orthorhombic Ta₂NbTiN₄ (Pmm2, no. 25), on the lattice of Ta2NbVN4
functional: HSE
electronic density of states near the Fermi level (within about 0.2 eV): 0.355 states/eV per atom

orthorhombic TiWAl (Fmm2, no. 42)
functional: r²SCAN+SOC
atomic volume: 15.9 Å³ per atom